Simulation summary

PET-MAD-S 1.6 (machine-learned potential) run on NbScCaRaO6 (space group F-43m) (remark: without LO-TO splitting) finished: top optical phonon = 779 cm-1
DFT-HSE06 run on BiBa5AsO2 (space group Cm), fixed Ba5BiSbO2 cell (remark: doubtful) finished: hole mass (harmonic mean over directions) = 1.487 m_e